{"compound": "Pr5Si3", "space_group": "I4/mcm", "method": "DFT (r2SCAN)", "g(E_F) [per eV per atom]": 0.61}
{"compound": "C20H32Cl9In3P4", "space_group": "#1", "method": "r²SCAN+rVV10", "computed minimum direct band gap [eV]": 3.67}
{"compound": "Ga2OY4", "space_group": "#139", "method": "DFT (r2SCAN)", "Y 4d orbital occupancy per atom": 1.8, "occupied Y 4d band center relative to the Fermi level [eV]": -2.31, "Ga 4s orbital occupancy per atom": 1.2, "occupied Ga 4s band center relative to the Fermi level [eV]": -6.18, "Ga 4p orbital occupancy per atom": 2.7, "occupied Ga 4p band center relative to the Fermi level [eV]": -1.53}
{"compound": "SrNi4Sn2", "space_group": "I4/mcm", "method": "DFT (r2SCAN)", "mean atoms-in-molecules (AIM) charge on Sr [e]": 1.34, "mean atoms-in-molecules (AIM) charge on Ni [e]": -0.37, "mean atoms-in-molecules (AIM) charge on Sn [e]": 0.06}
{"compound": "As2Fe2K2O9", "space_group": "#62", "method": "r²SCAN+U", "cell volume per atom [Å³ per atom]": 14.7}
{"compound": "K2CeUN4", "space_group": "P2/m", "method": "hybrid DFT (HSE06)", "computed minimum direct band gap [eV]": 2.83, "computed fundamental gap including spin–orbit effects [eV]": 2.31, "computed direct band gap with SOC [eV]": 2.55}
{"compound": "Co3La5", "space_group": "#2", "method": "DFT (r2SCAN)", "average Bader volume of La [Å^3]": 27.8, "average Bader volume of Co [Å^3]": 24.5}
{"compound": "C4CuN4Ni", "space_group": "#63", "method": "r²SCAN+rVV10", "magnetization M [μB/atom]": 0.00}